Simulation summary

Ge1 Sc1 Zn2 [P4/mmm, No. 123], neutral interstitial hydrogen, 32-atom cell
functional: LDA
near-Fermi-level density of states (DOS, window half-width ≈ 0.4 eV): 0.307 states/eV per atom

famatinite Cu3SbS4 [I-42m], Cr substituting for Sb, 1 in 4
functional: r²SCAN
near-Fermi-level density of states (DOS, window half-width ≈ 0.4 eV): 0.410 states/eV per atom
spin polarization near the Fermi level: 10.38 %
total magnetic moment per cell: 1.698 Bohr magnetons
largest local magnetic moment (spin contribution): 2.288 Bohr magnetons

Au1 Bi2 Cu5 Sn4 [P3m1, No. 156], neutral tin vacancy (site 2 of 4), 36-atom cell
functional: HSE06
near-Fermi-level density of states (DOS, window half-width ≈ 0.4 eV): 0.330 states/eV per atom

Ir3 Ni5 Si8 [Cm, No. 8]
functional: LDA
near-Fermi-level density of states (DOS, window half-width ≈ 0.4 eV): 0.240 states/eV per atom

A15 Mo₃Pt, molybdenum-site palladium, 4.17% Pd
functional: HSE06
remark: doubtful
near-Fermi-level density of states (DOS, window half-width ≈ 0.4 eV): 0.704 states/eV per atom

Hf6TiMnPd4 [I4mm]
functional: SOGGA
remark: not the ground state
near-Fermi-level density of states (DOS, window half-width ≈ 0.4 eV): 0.829 states/eV per atom
spin polarization near the Fermi level: 12.63 %
largest local magnetic moment (spin contribution): 3.306 Bohr magnetons

Pd1 Si1 Ti1 [P6̄2m, No. 189], titanium-site zirconium, 1 in 9
functional: HSE06
near-Fermi-level density of states (DOS, window half-width ≈ 0.4 eV): 0.399 states/eV per atom

Nb1 Ru4 Y3 [P4/mmm, No. 123], ruthenium-site iridium (8-fold site), 1 in 16
functional: r²SCAN
near-Fermi-level density of states (DOS, window half-width ≈ 0.4 eV): 0.445 states/eV per atom

Cu1 Mo1 Ti1 Zr1 [F4̄3m, No. 216]
functional: HSE06
near-Fermi-level density of states (DOS, window half-width ≈ 0.4 eV): 0.612 states/eV per atom

Cu3 Pt2 [Pm, No. 6], neutral interstitial nitrogen, 30-atom cell
functional: PBEsol
near-Fermi-level density of states (DOS, window half-width ≈ 0.4 eV): 0.562 states/eV per atom

As4 Nb5 [I4/m, No. 87], niobium-site chromium (12-fold site), 1 in 15
functional: PBEsol
near-Fermi-level density of states (DOS, window half-width ≈ 0.4 eV): 0.441 states/eV per atom

RhSn2 [I4/mcm]
functional: optPBE-vdW
near-Fermi-level density of states (DOS, window half-width ≈ 0.4 eV): 0.395 states/eV per atom